{"compound": "Ag₂SiS₃", "space_group": "P2₁/c, monoclinic", "system": "+3% uniaxial strain along [010]", "method": "r²SCAN", "electron effective mass [m0]": 0.26}
{"compound": "C₁₆H₆Cl₂N₄", "space_group": "P2₁/c, monoclinic", "method": "LDA", "electron effective mass [m0]": 1.96}
{"compound": "silver zinc tin sulfide", "space_group": "P-42c, tetragonal", "method": "WC", "electron effective mass [m0]": 0.10}
{"compound": "C₄H₅N₃O₂", "space_group": "P1, triclinic", "system": "+3% uniaxial strain along [100]", "method": "r²SCAN+rVV10", "remark": "doubtful", "electron effective mass [m0]": 2.40}